DFT results

anatase (TiO2), He_i, at the lowest point of the migration energy curve by DFT-HSE06 (remark: not checked against measurements) -> lowest principal elastic dipole moment at charge 0 (positive sign: defect expands the lattice) 0.2 eV, intermediate eigenvalue of the elastic dipole tensor in charge state 0 (positive for lattice expansion) 3.3 eV, maximum eigenvalue of the elastic dipole tensor Pij for q = 0 (positive = expansive) 4.9 eV
the reaction Si2Cl6* → SiCl2SiCl3* + Cl* on Si-terminated CoSi2(111) precovered with 8.1 Cl per nm², 1.12 nm² cell by harmonic transition-state theory on optB88-vdW//rev-vdW-DF2 (remark: the same calculation in rev-vdW-DF2 missed its lab check on clean surfaces' barriers; the surface itself rearranges; the saddle has no imaginary mode on a rigid slab; the layer rearranges into a higher form than its reference, and a lower one may exist; the saddle is mainly another motion than the bond's breaking; may be too fast, as any rise to the separated fragments isn't counted) -> base-10 logarithm of the forward reaction rate constant in s⁻¹ at 200 °C -27.7, base-10 logarithm of the forward reaction rate constant in s⁻¹ at 300 °C -20.9, base-10 logarithm of the forward reaction rate constant in s⁻¹ at 400 °C -16.0